Simulation summary

Q: What does DFT (PBE) give for V6SnGe (space group Pm-3) (+1.5% biaxial strain in the (001) plane)?
A: The average DOS within approximately ±0.2 eV of the Fermi level is 1.377 states/eV per atom, the energy relative to the unstrained structure is 4.343 meV atom⁻¹ and the average of the two in-plane principal stresses (tension taken as positive) is 3.788 GPa.

Q: What does DFT-LDA give for Sn2C3Si3 (space group R3m, #160)?
A: The average DOS within approximately ±0.2 eV of the Fermi level is 0.236 states/eV per atom.

Task: estimate the DFT (PBEsol) result for TaNbAl6 (space group Cmmm) (-0.75% biaxial strain in the (010) plane).
Answer: average DOS within approximately ±0.2 eV of the Fermi level 0.135 states/eV per atom, energy relative to the unstrained structure 1.908 meV atom⁻¹ and average of the two in-plane principal stresses (tension taken as positive) -2.654 GPa

Task: estimate the SCAN result for LaIn3 (space group Pm-3m, #221).
Answer: average DOS within approximately ±0.2 eV of the Fermi level 0.486 states/eV per atom

Task: estimate the r2SCAN+rVV10 result for TiSnS2Se2 (space group P2/m, #10).
Answer: average DOS within approximately ±0.2 eV of the Fermi level 0.216 states/eV per atom

Task: estimate the DFT (PBE) result for Ti2Sn (space group P63/mmc) (at 5 GPa) (remark: doubtful).
Answer: average DOS within approximately ±0.2 eV of the Fermi level 0.540 states/eV per atom

Q: What does DFT (PBE) give for SrCaRu2O6 (space group I-42m, #121) (at 12 GPa)?
A: The average DOS within approximately ±0.2 eV of the Fermi level is 0.596 states/eV per atom, the spin polarization around the Fermi energy is -16.90 % and the maximum local spin moment is 0.998 μ_B.

Q: What does WC give for HfTiVN3 (space group P3m1, #156) ((10-10)-plane biaxial strain: +0.8%)?
A: The average DOS within approximately ±0.2 eV of the Fermi level is 0.501 states/eV per atom.